Calculations on a surface Mo atom (bonded to 10 Mo, and to I of the adsorbate; level with the adsorbate-free surface's top heavy atom; one of 3 alike) beside reacted HI (split into I (on Mo) and H (on Mo)) on clean Mo(110) (coverage 0.89 per nm²) with r²SCAN on r²SCAN+rVV10 geometries (remark: other products may be lower) yield a Q_Bader of Mo (ground state) of 0.05 e and a Bader charge of Mo with the core hole (hole charge included) of -0.38 e.
Calculations on an excess Mo atom in non-crystalline Zr41Si11N48 (relaxed from the largest voids, mean over sites) with r2SCAN (remark: a learned potential made the glass) yield a QTAIM charge of Mo at the saddle point of the hop with the smallest migration barrier of 0.71 e, a Bader volume of Mo at the transition state of the easiest hop of 17.4 Å^3, a m_Mo at the transition state (TS) of the lowest-barrier hop of 0.5 μ_B and a nearest-neighbor distance of Mo at the saddle point of the lowest-barrier hop of 2.04 Å.
With r²SCAN on r²SCAN+rVV10 geometries, we obtain for a Mo atom (in F6Mo; bonded to 6 F, and to O of the surface) of reacted MoF6 (turned into F6MoO (with O from the slab, on In and Zn)) on InGaZnO4 (amorphous, 6.9 surface OH per nm²) (coverage 0.86 per nm²) (remark: one small patch, and a learned potential made the glass; the surface is metastable, as it has a lower form; other products may be lower; less sure, as electrons probably drifted into a level that the hole pulls down) a Bader charge of Mo with the core hole (hole charge included) of 2.68 e and a Bader electrons gained by the adsorbate upon core-hole creation (overestimates the charge transfer) of 0.80.
Calculations on an added molybdenum atom in borosilicate glass with B:Si = 4:15 (charge +2, mean over cells' lowest sites) with r2SCAN (remark: the glass is a bond-switching model) yield an atoms-in-molecules (AIM) charge on Mo of 1.50 e and a net spin moment of 4 μ_B.
With r²SCAN on r²SCAN+rVV10 geometries, we obtain for a Mo atom (in Cl3MoO; bonded to O and 3 Cl, and to O of the surface) of reacted MoOCl4 (split into Cl3MoO (on O) and Cl (on Si)) on amorphous SiO2 with 4.1 F per nm² (coverage 0.69 per nm²) (remark: one small patch, and a learned potential made the glass; the surface is metastable, as it has a lower form; other products may be lower; less sure, as electrons probably drifted into a level that the hole pulls down) a Bader charge of Mo with the core hole (hole charge included) of 2.14 e and a Bader electrons gained by the adsorbate upon core-hole creation (overestimates the charge transfer) of 0.33.
With r²SCAN on r²SCAN+rVV10 geometries, we obtain for a Mo atom (in F5Mo; bonded to 5 F, and to Si and Ni of the surface) of reacted MoF6 (split into F4Mo (on Ni and Si) and 2 × F (on Si)) on bare NiSi (010) substrate (Pnma axes, b < a, c) (coverage 0.89 per nm²) (remark: the thin slab distorts; the surface is metastable, as it has a lower form; other products may be lower) a Q_Bader of Mo (ground state) of 1.93 e, a Bader charge of Mo with the core hole (hole charge included) of 1.53 e and a Bader electrons gained by the adsorbate upon core-hole creation (overestimates the charge transfer) of 1.28.
With r²SCAN on r²SCAN+rVV10 geometries, we obtain for a Mo atom (bonded to 5 Cl, and to 3 Cu of the surface) of intact adsorbed MoCl5 on clean Cu(111) (coverage 1.14 per nm²) a Q_Bader of Mo (ground state) of 1.51 e and a ground-state μ_spin(Mo) of 2.26 μ_B.
With r2SCAN, we obtain for F incorporated on the S sublattice (F_S) in 2H-MoS2 in P63/mmc (2H polytype, at the measured lattice, charge +1, atom: Mo with 1 F at 2.21 Å and 5 S at 2.38 to 2.39 Å, 2.2 Å from the defect) a QTAIM atomic charge of Mo in the ground state of 1.31 e and a defect-induced change in the Bader charge on molybdenum of 0.05 e.
With r²SCAN on r²SCAN+rVV10 geometries, we obtain for a Mo atom (in ClMoO2; bonded to 2 O and Cl, and to O of the surface) of the adsorbed product of the step O-H* + MoO2Cl2 → O-MoO2Cl* + HCl on hydroxylated rutile SnO2(110), with 4.7 terminal OH and 4.7 bridging OH per nm² (coverage 0.78 per nm²) (remark: the product may have lower forms; less sure, as electrons probably drifted into a level that the hole pulls down) a Bader charge of Mo with the core hole (hole charge included) of 2.31 e and a Bader electrons gained by the adsorbate upon core-hole creation (overestimates the charge transfer) of 0.43.
Calculations on Mo diffusion via vacancies in HfN in Fm-3m (on Hf's site, paired with a vacancy of Hf) with r2SCAN yield a QTAIM charge of Mo in the ground-state configuration of 1.03 e, a magnetic moment of the molybdenum atom in the minimum-energy configuration of 0.0 μ_B, a defect relaxation volume in the ground state of -5.3 Å^3 and a minimum Mo-N distance in the ground state of 2.27 Å.
Calculations on a Mo atom (in ClMoO2; bonded to 2 O and Cl, and to O of the surface) of the adsorbed product of the step O-H* + MoO2Cl2 → O-MoO2Cl* + HCl on OH/H-terminated Si0.5Ge0.5(100) (OH on Si and H on Ge of each dimer, alternating sides along the row) (coverage 0.82 per nm²) with r²SCAN on r²SCAN+rVV10 geometries (remark: one random arrangement of the alloy; the product may have lower forms) yield a Q_Bader of Mo (ground state) of 2.55 e.
With r²SCAN+rVV10, we obtain for one molybdenum atom on free-standing graphene with a single carbon vacancy whose 3 rim atoms are replaced by nitrogen (where it lands) an atoms-in-molecules (AIM) charge on Mo of 1.32 e, a Hirshfeld spin moment of Mo of 1.86 μ_B, a net spin moment of 1 μ_B and a shortest Mo–N distance d_min of 1.93 Å.
Calculations on a Mo atom (in ClMoO2; bonded to 2 O and Cl, and to 2 O of the surface) of the adsorbed product of the step O-H* + MoO2Cl2 → O-MoO2Cl* + HCl on HfO2 (amorphous, 6.7 surface OH per nm²) (coverage 0.84 per nm²) with r²SCAN on r²SCAN+rVV10 geometries (remark: one small patch, and a learned potential made the glass; the product may have lower forms) yield a Q_Bader of Mo (ground state) of 2.63 e.
Calculations on Mo in an interstitial position (Mo_i) in W2C in P-31m with r2SCAN yield a partial charge on molybdenum from Bader analysis of 0.57 e, a magnetic moment on the Mo atom of 0.0 μ_B, an Ω_rel of 16.1 Å^3, a closest Mo-C contact of 2.18 Å and a closest Mo-W contact of 2.37 Å.
Calculations on an excess Mo atom in non-crystalline Ir45Ta55 (relaxed from the largest voids, mean over sites) with r2SCAN (remark: a learned potential made the glass) yield a Bader partial charge of molybdenum at rest, not at the saddle point of 0.07 e, a volume assigned to molybdenum at rest by Bader partitioning of the charge density of 15.8 Å^3, a local magnetic moment of Mo in the relaxed position of 0.0 μ_B and a dNN of Mo at its relaxed site of 2.52 Å.
With r2SCAN, we obtain for an extra Mo atom in amorphous W64B20N16 (relaxed from the largest voids, mean over sites) (remark: a learned potential made the glass) a QTAIM charge of Mo at the saddle point of the hop with the smallest migration barrier of 0.81 e, a Bader volume of Mo at the transition state of the easiest hop of 13.8 Å^3, a m_Mo at the transition state (TS) of the lowest-barrier hop of 0.0 μ_B and a nearest-neighbor distance of Mo at the saddle point of the lowest-barrier hop of 1.99 Å.